Formula	System	Functional	Remark	EB(Ga 2p) − ⟨EB(Ga 2p, defect-free film)⟩ [eV]
amorphous InGaZnO4	Ga atom (with a share of the trapped electrons; neighbours O at 1.84, 1.88 and 1.89 Å; nearest metal In at 2.63 Å; 2.2 Å from the defect) at an O vacancy holding one H (charge -1; as H on metal; the missing O was bonded to 1 In and 3 Ga; nearest metals Ga at 2.0 Å, Ga at 2.2 Å, Ga at 2.5 Å, In at 2.5 Å and In at 2.9 Å)	r2SCAN ΔSCF	not checked against measurements; a learned potential made the glass; metals trap two of the electrons, and in HSE06 such forms are almost never as stable as charge +1; without the cell's charged background, about 0.2 eV higher per unit of positive charge	-0.28